Simulation summary

## monoclinic AcPt₂Pb₂ in P2₁/m, (100) face
r2SCAN results
surface energy: 0.61 J/m²

## tetragonal W₅Si₃ in I4/mcm, (211) face
r2SCAN results
surface energy: 2.45 J/m²

## tetragonal La₂ThTe₃ in I4/mmm, (001) face
r²SCAN+rVV10 results
surface energy: 0.50 J/m²

## EuGe2-type BaSi₂, (10-11) face
PBE results
surface energy: 0.46 J/m²

## orthorhombic YbPtZn in Pnma, (100) face
r2SCAN results
surface energy: 1.20 J/m²

## hexagonal HfTi₂ in P6/mmm, (10-12) face
r2SCAN results
surface energy: 2.12 J/m²

## BaLa4Pt4Au in Cmcm, (010) surface
r²SCAN+rVV10 results
surface energy: 0.41 J/m²

## alpha-VIr in Cmmm, (021) surface
r²SCAN+rVV10 results
surface energy: 3.28 J/m²